First-principles data

Q: What does PBEsol on r²SCAN+rVV10 geometries give for a free-standing (100) film of 6 cation layers cut from antipolar orthorhombic (Pbca) HfO2 (indexed on a 10.0 × 5.2 × 5.0 Å cell, with 1 H2O taken up on each face per 26 Å² cell) (remark: the same calculation in r2SCAN+rVV10 missed its lab check; the bare film is only metastable)?
A: The energy change from the bare film (per H2O taken up, negative if favorable) is -1.914 eV.

Q: What does PBEsol on r²SCAN+rVV10 geometries give for a free-standing (110) slab of tetragonal (P42/nmc) ZrO₂ with 6 cation layers (indexed on a 3.6 × 3.6 × 5.2 Å cell, with 3 H2O taken up on each face per 26 Å² cell) (remark: the same calculation in r2SCAN+rVV10 missed its lab check; the bare film is only metastable)?
A: The energy change from the bare film (per H2O taken up, negative if favorable) is -1.356 eV.

Task: estimate the LDA on r²SCAN+rVV10 geometries result for a free-standing (100) film of 8 cation layers cut from tetragonal (P42/nmc) Hf0.5Zr0.5O2 (indexed on a 3.6 × 3.6 × 5.2 Å cell, Hf and Zr in alternate planes, with 1 NH3 taken up on each face per 37 Å² cell) (remark: not checked against measurements; the bare film is only metastable; it may have no barrier to the lower form; only metastable).
Answer: energy change from the bare film (per NH3 taken up, negative if favorable) -2.009 eV